formula, space group, case, theory, remark, result, lab value
C52H62Si2, #2, at 1.5 GPa, rVV10, doubtful: the cell isn't fully relaxed; without LO-TO splitting, ω_max(Γ) 3182 cm⁻¹, -
Pb4Sc2Y, #71, -, r²SCAN, -, mean atomic volume 27.8 Å^3/atom, -
SnNa2BrI3, #107, at 6 GPa, r²SCANh, -, calculated minimum direct band gap 0.777 eV, -
Pb2HgMgAs4, #82, -, r²SCAN, -, B_0 48 GPa, -
Ta2Ag2C, R-3m, -, SevenNet-l3i5 (machine-learned potential), -, lowest zone-centre optic mode frequency (negative when imaginary) 35.16 cm⁻¹, -
AlRhFeHf, #216, -, MACE-MPA-0 (machine-learned potential), -, B_0 179 GPa, -
C12H10Cl2ZnN2O4, #2, -, DD-RSH-CAM, -, calculated minimum direct band gap 6.168 eV, -
B2 NiTi, Pm-3m, at 16 GPa, BEEF-vdW, -, B_0 220 GPa, "NiTi (B2, Pm-3m) at ambient pressure: bulk modulus 140 GPa"
Pt2Pd3Co4, #12, -, EAM (force field), -, lowest zone-centre optic mode frequency (negative when imaginary) 98.79 cm⁻¹, -
Pd3S, #63, uniaxial strain ε = +1.5% along [100], HISS, -, mean atomic volume 15.6 Å^3/atom, -
RuSrTeO6, #149, "(0001)-plane biaxial strain: -2.25%, cell clamped out of plane", HSE06, -, maximum spin magnetic moment on a single atom 1.314 μB; strain energy per atom 16.59 meV/atom; average in-plane stress (tensile positive) -8.746 GPa, -
AlCu, #221, -, LDA, doubtful: it includes the strain energy of another functional's geometry, E_f -0.16 eV per atom, AlCu (C2/m): formation enthalpy -9.8 kcal/mol (298 K)
Y4H11F, #8, -, PBEsol, -, B_0 90 GPa, -
FeMn3Sc2, #194, -, SevenNet-l3i5 (machine-learned potential), -, E_f -0.19 eV per atom, -
Al5InSb6, #6, biaxially strained by +1% in the (001) plane, PET-OMAD-S (machine-learned potential), -, mean atomic volume 30.4 Å^3/atom, -
SnPb4S4Te, #107, uniaxial strain ε = -0.5% along [100], PET-OMAD-S (machine-learned potential), -, mean atomic volume 27.6 Å^3/atom, -
GaAlN2, #156, uniaxial strain ε = -2.4% along [11-20], r²SCAN, -, "orientationally averaged effective hole mass (harmonic average) 0.629 m_0; strain energy per atom 6.649 meV/atom; uniaxial stress (+ tensile, − compressive) -8.077 GPa", -
La2Zr2SiO9, C2/m, -, SevenNet-l3i5+D3(BJ) (machine-learned potential), -, mean atomic volume 13.9 Å^3/atom, -
Cu7Co, #187, -, r²SCAN, -, "near-Fermi-level density of states (DOS, window half-width ≈ 0.2 eV) 0.561 states/eV per atom; electron spin polarization in an energy window around E_F -46.06 %; maximum spin magnetic moment on a single atom 1.896 μB", -
CoSrSb, #194, -, OFR2, -, calculated E_g 0.00 eV, -
RuCoFeGe, #156, "P3m1 ordering, 33% unlike pairs", HSE06, -, "near-Fermi-level density of states (DOS, window half-width ≈ 0.4 eV) 0.212 states/eV per atom; electron spin polarization in an energy window around E_F 57.64 %; maximum spin magnetic moment on a single atom 3.449 μB", -
BiEu2Sb2, #71, at 2 GPa, r²SCAN, -, magnetic moment per atom 2.73 μ_B/atom, -
TiFeNiGa, F-43m, -, r²SCAN, not the ground state; doubtful, magnetic moment per atom 0.26 μ_B/atom, -
AlIn3YN5, #44, -, HSE06, -, calculated minimum direct band gap 1.432 eV; orientationally averaged effective hole mass (harmonic average) 0.654 m_0; Voigt–Reuss–Hill shear modulus 52.95 GPa; isotropic Young's modulus in the Voigt–Reuss–Hill (VRH) scheme 141.8 GPa; Hill-averaged Poisson ratio 0.339; polycrystalline longitudinal sound velocity 6.048 km s⁻¹, -
CTe2, #136, at 0.5 GPa, TM, doubtful, orientationally averaged effective hole mass (harmonic average) 0.560 m_0, -
Ru2ScBa3O9, #164, -, HSE06, -, magnetic moment per atom 0.06 μ_B/atom, -
AlCuF6, #147, -, PBEsol, doubtful, effective mass of electrons 3.67 m_0, -
Cs2PdTe2, Immm, -, HLE17, -, orientationally averaged effective hole mass (harmonic average) 0.968 m_0, -
Al7Sb5As2, #160, biaxially strained by -1% in the (0001) plane, TASK, -, orientationally averaged effective hole mass (harmonic average) 0.302 m_0, -
GaSbAl4N2P4, #8, -, PET-OMAD-S (machine-learned potential), -, mean atomic volume 17.7 Å^3/atom, -
Sn2GePb, #187, -, r²SCAN, -, lattice constant a 4.533 Å; unit-cell parameter c 15.07 Å; D_calc 6.405 g/cm3; mean nearest-neighbour (NN) spacing 2.722 Å; smallest first-neighbour distance of lead 2.854 Å; distance from Pb to its farthest first-shell neighbor 2.979 Å, -
HgSiS, P3m1, -, HSE06, -, calculated E_g 0.77 eV, -